Within QSGW with the vertex, NaMgBi [P4/nmm] is found to have a QP energy gap at the vertex-corrected QSGW level of 1.10 eV and a minimum direct band gap from QSGW with vertex corrections of 1.12 eV.

Within QSGW with the vertex, CaZn2P2 [P-3m1] is found to have a QP energy gap at the vertex-corrected QSGW level of 1.82 eV and a minimum direct band gap from QSGW with vertex corrections of 2.20 eV.

Within QSGW with the vertex, cristobalite-like boron orthophosphate is found to have a QP energy gap at the vertex-corrected QSGW level of 11.77 eV and a minimum direct band gap from QSGW with vertex corrections of 12.02 eV.

chalcopyrite BeCN2 was studied in QSGW with the vertex, where its QP energy gap at the vertex-corrected QSGW level equals 6.27 eV and its minimum direct band gap from QSGW with vertex corrections equals 6.27 eV.

Within QSGW with the vertex, RbGeBr3 [R3m] is found to have a QP energy gap at the vertex-corrected QSGW level of 2.08 eV and a minimum direct band gap from QSGW with vertex corrections of 2.08 eV. When RbGeBr3 (perovskite) is measured, the band gap is 2.74 eV.

Within QSGW with the vertex, BiTeI [P3m1] is found to have a QP energy gap at the vertex-corrected QSGW level of 1.88 eV and a minimum direct band gap from QSGW with vertex corrections of 1.92 eV. When BiTeI (P3m1) is measured, the band gap is 0.38 eV. When BiTeI (P-3m1) is measured, the band gap is 0.38 eV.

BaSiF6 (barium fluosilicate) [R-3m] was studied in QSGW with the vertex, where its QP energy gap at the vertex-corrected QSGW level equals 14.34 eV and its minimum direct band gap from QSGW with vertex corrections equals 14.34 eV.

ordered K0.5NaLi0.5BeF4 [P-3m1] was studied in QSGW with the vertex, where its QP energy gap at the vertex-corrected QSGW level equals 14.20 eV and its minimum direct band gap from QSGW with vertex corrections equals 14.21 eV.